Simulation summary

compound & case & functional & remark & result \\
\hline
Ge(100) (2×1) surface with two H per dimer, one on each dimer atom & reaction Ge-H* + AlCl3 → Ge-AlCl2* + HCl (ligand exchange on a hydrogen-ended surface), lateral cell area of 1.28 nm² & rev-vdW-DF2//r²SCAN+rVV10 & not checked against measurements; other bonds change too & reaction energy (from the separated reactants to the separated products) 0.65 eV; reaction energy (from the separated reactants to the adsorbed products, before desorption) 0.11 eV; desorption energy of the gaseous product 0.54 eV \\
amorphous indium-gallium oxide (1:1 In:Ga) & O atom (bonded to 3 Ga at 1.89 to 2.01 Å), non-defective cell, melt-quench realization 5 & r²SCAN with semicore states & such values missed their lab check; a learned potential made the glass & quadrupole coupling C_Q of ¹⁷O 4.60 MHz \\
amorphous indium-gallium oxide (1:5 In:Ga) & O atom (bonded to 2 In and 2 Ga at 1.88 to 2.42 Å), non-defective cell, melt-quench realization 6 & r²SCAN with semicore states & such values missed their lab check; a learned potential made the glass & quadrupole coupling C_Q of ¹⁷O 3.54 MHz \\
a-InGaZnO$_{4}$ with each replaced O exchanged for 2 F, 7.7 per nm², starting from the bare surface & recoil ejection of ZnF from the surface, kick along the outward normal to the group ZnF as a whole with ligands that it shared with its neighbours, which has 1 Zn-O, 3 Zn-F and 1 F-Ga bonds to the surface and whose Zn lies 1.01 Å below the highest atom, 1.16 nm² cell at 0 K, one trajectory after a recoil of 7.113 eV, the departing fragment being the kicked atoms with any ligands that hung on them, less any that have broken away & r²SCAN molecular dynamics & may be off, as the trajectory didn't conserve energy well; a learned potential made the glass & rise of the departing fragment (at 14.32 fs) 0.56 Å; rise of the departing fragment (at 28.79 fs) 1.07 Å; rise of the departing fragment (at 44.3 fs) 1.55 Å; rise of the departing fragment (at 61.71 fs) 2.01 Å; rise of the departing fragment (at 85.71 fs) 2.52 Å; rise of the departing fragment (at 112.61 fs) 3.03 Å \\
gas-phase abstraction Rh(Me-amd)(CO)$_{2}$ + F → Rh(CH$_{3}$NC(CH$_{3}$)NCH$_{2}$)(CO)$_{2}$ + HF & Me-amd: N,N'-dimethylacetamidinate & PBE0-D3(BJ)//ωB97X-D3(BJ) & the same calculation in ωB97M-V missed its lab check on transition metals' reaction enthalpies & reaction enthalpy at 298 K -205.3 kJ/mol \\
amorphous indium-zinc oxide (5:1 In:Zn) & O atom (bonded to 3 In; 3.17 Å from the defect) at an O vacancy (charge 0; the missing O was bonded to 3 In; nearest metals In at 1.6 Å, In at 1.7 Å, In at 2.0 Å and In at 3.8 Å) & r²SCAN & such values missed their lab check; a learned potential made the glass & quadrupole coupling C_Q of ¹⁷O 3.60 MHz; field-gradient asymmetry η 0.09 \\
hydrolytic breaking of the Si-Si bond by aqueous acid (H$_{3}$O⁺) in silicon modeled as the cluster SiH$_{2}$(OH)-SiH$_{3}$ & explicit solvation by 3 extra waters, 1 molar etchant, direct channel, not via an adduct & ωB97M-V/SMD//B3LYP-D4 & this method missed its lab check; probably too high, as the hydronium must stay beside the bond & Gibbs energy of the reactant complex relative to the separated reactants (25 °C) 32.1 kJ/mol; Gibbs energy of the transition state relative to the separated reactants (Si-O forms, Si-Si breaks and 3 H transfers, 25 °C) 151.2 kJ/mol; Gibbs energy of the product complex relative to the separated reactants (25 °C) -67.2 kJ/mol \\
Pca2₁ Hf$_{0.5}$Zr$_{0.5}$O$_{2}$ with Y on 6.25% and Ta on 6.25% of the cation sites & 0% biaxially strained (001) film, disorder represented by a single Hf$_{14}$Zr$_{14}$Y$_{2}$Ta$_{2}$O$_{64}$ SQS, concerted polarization flip, polar and spacer layers exchanging roles & DFT-LDA & the same calculation in r2SCAN+rVV10 missed its lab check; real films switch at far lower fields & intrinsic coercive field from the path's steepest slope (forward) 12.2 MV/cm; intrinsic coercive field from the path's steepest slope (backward) 12.3 MV/cm \\
the gas-phase protolysis ZrClI3 + HI → ZrI4 + HCl & - & r²SCAN-D4//ωB97X-D3(BJ) & the same calculation in ωB97M-V missed its lab check on transition metals' reaction enthalpies & reaction enthalpy at 298 K 14.3 kJ/mol \\
gas-phase ligand exchange WH2Cp2 + Al(N(CH3)2)3 → WH(N(CH3)2)Cp2 + AlH(N(CH3)2)2 & - & ωB97M-V//ωB97X-D3(BJ) & not checked against measurements & reaction enthalpy at 298 K 106.1 kJ/mol; Gibbs energy of reaction at 100 °C and 1 bar 100.1 kJ/mol; Gibbs energy of reaction at 200 °C and 1 bar 98.2 kJ/mol; Gibbs energy of reaction at 300 °C and 1 bar 96.2 kJ/mol; Gibbs energy of reaction at 400 °C and 1 bar 94.1 kJ/mol \\
bixbyite scandium oxide & $\mathrm{Mg_{Sc}}$-$\mathrm{V_{O}}$ associate, lowest-energy structure taken separately for each charge & DD-r²SCAN & not checked against measurements & lowest principal value of the elastic dipole (positive if it expands the crystal) (charge -1, Fermi level at the valence band top) -1.9 eV; middle principal value of the elastic dipole (positive if it expands the crystal) (charge -1, Fermi level at the valence band top) -0.7 eV; highest principal value of the elastic dipole (positive if it expands the crystal) (charge -1, Fermi level at the valence band top) -0.1 eV \\
beta-silicon nitride & $\mathrm{Hf_{Si}}$-$\mathrm{Mg_{Si}}$ associate, charge -1, spin 1/2, about Cs symmetry, nucleus: Mg with 4 N at 1.90 to 2.01 Å, part of the defect, 2.01 Å from the atom with the most spin & r²SCAN on HSE06 geometries & - & net spin on the atom (in its Voronoi cell) -0.003 electrons \\
an extra H atom in amorphous Ta50C25N25 & in one cell, at the highest saddle of the easiest endless path, with nearby atoms Ta 1.74, Ta 1.75, N 1.89, Ta 2.06 Å away, without zero-point energy & r²SCAN & not checked against measurements; for H in metallic glasses such barriers are mostly above the measured ones; a learned potential made the glass & activation energy of permeation (per atom, from H2 gas) 1.04 eV; activation energy of diffusion 1.63 eV \\
gas-phase reaction Rh(NH$_{2}$)$_{2}$F$_{4}$ + NH$_{3}$ → Rh(NH$_{2}$)$_{3}$F$_{3}$ + HF & - & PW6B95-D3(BJ)//ωB97X-D3(BJ) & the same calculation in ωB97M-V missed its lab check on activation energies; spin-contaminated; part of the path wasn't followed, so the barrier may be higher & activation enthalpy at 298 K (from separated reactants, doublet path) 98.4 kJ/mol \\
2-atom Re cluster on bare Ta-terminated θ-TaN(0001) & lowest-energy geometry found, no chemical reaction with the support & GGA-PBEsol & the same calculation in r2SCAN+rVV10 missed its lab check & binding energy per atom against isolated adatoms (positive if bound) -0.03 eV; energy to detach one atom as an isolated adatom -0.06 eV; energy per atom relative to the bulk metal 1.19 eV; binding energy per atom against free atoms (positive if bound) 7.59 eV \\
an intermediate of the gas-phase ligand exchange NiCl2 + AlH(CH3)2 → NiHCl + Al(CH3)2Cl & triplet, with both the old and the new bonds & ωB97X-D3(BJ) & - & entropy at 298 K and 1 bar relative to the separated reactants -142.9 J/(mol K); Ni-Al distance (additional bond between the two reactants) 2.69 Å; Ni-Al Mayer bond order (additional bond between the two reactants) 0.25; total Hirshfeld charge on the first reactant's atoms -0.01 e; net spin population on the first reactant's atoms 1.88 \\
otherwise H-covered Si(110) & band of the Si-H stretch of SiH3 bonded to Si (one mode per cell) at the reacting site after the step Si2H6(g) → SiH3* + SiH3* (at two bonded surface atoms (bare Si and bare Ge)), 1.3 nm² cell & r²SCAN+rVV10 & the product may have lower forms & mean length of the stretching bonds 1.480 Å; Cartesian force constant between the bond's two atoms (along the bond) 17.0 eV/Å² \\
interstitial oxygen near the interfaces of a HfO$_{2}$/SiO$_{2}$ bilayer dielectric on Si(001) & 0.8 Å into Si from interface 1, upper Si(001)/SiO$_{2}$ interface, 2 Si bonds at q = 0, 2 Si bonds at q = -2 & HSE & one site in one model; shallow levels aren't counted; the defect moves or rebonds away from this site; its depth differs with its charge & stable charge with the Fermi level at the VBM of Si 0.00 e; stable charge with the Fermi level at the CBM of Si -2 e \\
perovskite (SrZrO$_{3}$)_8 containing 6 substitutional Hf at Zr positions & one SQS supercell, lattice and ions fully relaxed & HSE06 on r²SCAN+rVV10 geometries & not checked against measurements & energy relative to 0.25 perovskite SrZrO3 + 0.75 perovskite SrHfO3 -0.4 meV per formula unit \\
the reaction Pt(CH3)2(CO)2* + H* → Pt(CH3)(CO)2* + CH4* on Pt(111) & - & optB88-vdW//rev-vdW-DF2 & this method puts whole depositions too far uphill; a ligand is bound by another atom than usual & reaction energy (each species adsorbed separately) -0.16 eV \\
pristine Ru(0001) slab & band of the antisymmetric C-H stretch of CH3 bonded to N (the 2nd highest in wavenumber of 3 such; 7 modes per cell) at the reacting site after the step Ta(NMe2)5 → Ta(NMe2)4* + NMe2*, A$_{cell}$ = 1.0 nm² & r²SCAN+rVV10 & such values missed their lab check in r2SCAN+rVV10; the product may have lower forms & harmonic wavenumber of the band's lowest mode 2935 cm-1; harmonic wavenumber of the band's highest mode 3031 cm-1 \\
gallium nitride & $\mathrm{Cd_{Ga}}$-$\mathrm{Mg_{Ga}}$ associate, charge -1, spin 1/2, about Cs symmetry, nucleus: Cd with 4 N at 2.14 to 2.25 Å, part of the defect, 2.25 Å from the atom with the most spin & PBEsol on HSE06 geometries & the isotropic part lacks core polarization & isotropic ¹¹¹Cd hyperfine coupling a 172 MHz; axial ¹¹¹Cd hyperfine coupling b (A∥ = a + 2b) -35.3 MHz \\
cubic rocksalt (B1) ZnO with lithium and indium substituting 25% and 25% of the cations, respectively & zero external stress, random alloy modelled by one Zn$_{24}$Li$_{12}$In$_{12}$O$_{48}$ SQS & r²SCAN+rVV10 & not checked against measurements & lattice constant a 4.333 Å \\
single V adatom on uncoated TaC(100) & - & r²SCAN+rVV10 & - & distance to the nearest C atom (at the easiest hop's saddle) 2.10 Å; height above the clean surface's outermost atom (at the easiest hop's saddle) 1.78 Å; Bader charge (at the easiest hop's saddle) 0.59 e; magnitude of its Hirshfeld spin moment (at the easiest hop's saddle) 2.71 μB \\
amorphous In-Zn oxide (In:Zn = 2:1) & O atom (bonded to 1 In and 3 Zn; 3.51 Å from the defect) at an O vacancy (charge 0; the missing O was bonded to 3 In; nearest metals In at 1.3 Å, In at 1.7 Å, In at 3.4 Å, Zn at 3.5 Å and In at 3.5 Å) & r²SCAN & not checked against measurements; a learned potential made the glass; the structure isn't a minimum in HSE06; it may ionize in a larger cell; includes a lasting rearrangement of the glass; with the core hole its sign may differ & initial-state O 1s binding-energy shift (relative to its element's mean in the defect-free film) 0.36 eV; initial-state O 1s binding-energy shift (relative to the same atom without the defect) -0.09 eV \\
CHOH on I-precovered Mo(110) (5.3 I/nm²) & lateral cell area: 1.12 nm² & rev-vdW-DF2 & - & net Bader charge on the adsorbate -0.75 e; work function change on adsorption -0.08 eV; highest harmonic wavenumber of the adsorbate 3445 cm-1 \\
interstitial H at the interface between SiO$_{2}$ and Si$_{0.75}$Ge$_{0.25}$(110) strained to the Si lattice & 0.4 Å deep in the amorphous SiO$_{2}$ measured from interface #1, number of Si bonds 1 for charge +1 e and 1 for charge -1 e & HSE & one site in one model; this method missed its lab check & isotropic Si-29 hyperfine coupling of the atom with the most spin (charge state 0) -241.3 MHz \\
pristine Al(111) slab & band of the symmetric Mo-C stretch of C bonded to Mo and O (one mode per cell) at the reacting site after the step Mo(CO)6 → Mo(CO)5* + CO*, A$_{cell}$ = 1.1 nm² & rev-vdW-DF2 & such values missed their lab check in r2SCAN+rVV10; the product may have lower forms & harmonic wavenumber 450 cm-1 \\
gas-phase ligand exchange Ti(N(CH3)2)2Cl2 + AlH3 → TiH(N(CH3)2)2Cl + AlH2Cl & - & collision-limit rate theory on CCSD(T)//ωB97X-D3(BJ) & not checked against measurements; no saddle was found, and the real rate may be far lower; one step's saddle wasn't found in DFT; the pair may be trapped as a complex & log10 of an upper bound on the rate constant in cm³ molecule⁻¹ s⁻¹ (100 °C, high-pressure limit) -13.2; log10 of an upper bound on the rate constant in cm³ molecule⁻¹ s⁻¹ (200 °C, high-pressure limit) -12.1; log10 of an upper bound on the rate constant in cm³ molecule⁻¹ s⁻¹ (300 °C, high-pressure limit) -11.4; log10 of an upper bound on the rate constant in cm³ molecule⁻¹ s⁻¹ (400 °C, high-pressure limit) -11.0 \\
a shorted capacitor of polar (Pca21) Hf0.5Zr0.5O2 (111) between Ru(0001) electrodes & 6 cation planes thick, ordered alloy, hcp Ru strained to fit the film, abrupt single-domain model, polarization counted from cubic fluorite, with Hf in place of all the outermost cations at its top interface & r²SCAN+rVV10 & not checked against measurements; such voltages were far off in lab checks, mostly with the wrong sign & built-in voltage (top electron barrier minus bottom, at zero displacement field) -0.08 V \\
NbSi$_{2}$(10-12) surface reaction NbCl$_{5}$* → NbCl$_{4}$* + Cl* (Si-terminated slab, 13.7 at./nm² of preadsorbed Si) & lateral cell area: 1.53 nm² & harmonic transition-state theory on RPBE//rev-vdW-DF2 & a ligand has nearly left the adsorbed molecule; the layer has a lower arrangement that the search missed; the surface itself rearranges; may be too fast, as any rise to the separated fragments isn't counted & log10 of the forward rate constant in s⁻¹ (200 °C) 11.2; log10 of the forward rate constant in s⁻¹ (300 °C) 11.4; log10 of the forward rate constant in s⁻¹ (400 °C) 11.6 \\
the reaction SiCl4* → SiCl3* + Cl* on Si-terminated tetragonal MoSi2(112) precovered with 5.6 I per nm² & 1.24 nm² cell & RPBE//rev-vdW-DF2 & the barrier may be too high, as the path starts above the reactants' lowest state; the surface itself rearranges; the layer rearranges into a higher form than its reference, and a lower one may exist; the search may have missed a lower arrangement of the layer; it binds differently on the clean surface & energy of the transition state less that on the clean surface, both relative to the gas 2.55 eV \\